bare (0001) face of beta-Si3N4, surface Si atom (bonded to 3 N; 0.5 Å below the surface's top heavy atom; one of 9 alike)
functional: r2SCAN+rVV10
remark: the surface is metastable, as it has a lower form
length of the shortest silicon–nitrogen bond: 1.60 Å
length of the longest silicon–nitrogen bond: 1.74 Å